Formula & Symmetry & Case & Theory & Result \\
\hline
HoAl2 & Fd-3m & - & DFT (r2SCAN) & Tc (μ* = 0.10, no 4f moments) 1.3 K; Tc (μ* = 0.16, no 4f moments) 0.25 K \\
zinc-blende ZnS & F-43m & S 2p3/2 core level & hybrid DFT (HSE06) & core-electron binding energy (CEBE) measured from the VB top 160.31 eV \\
Rb2LiCoH6 & P-3m1 & - & DFT (r2SCAN) & highest phonon frequency ω_max 1745 1/cm; average phonon frequency 717 1/cm; Debye temperature from the mean phonon frequency 1376 K; maximum phonon gap 443 1/cm; E_ZPE 133.4 meV per atom; specific isochoric heat capacity cv at T = 298 K 0.523 J/g·K \\
Rb₂HgSnTe₄ & #121 & - & r2SCAN and r2SCAN+rVV10 & electronic dielectric constant 7.48; lattice contribution to the permittivity ε_latt 3.85; refractive index (RI) 2.74; birefringence 0.577; sub-bandgap reflectance 0.216; electronic part of the polarisability (αel) 46.8 Å³ per formula unit \\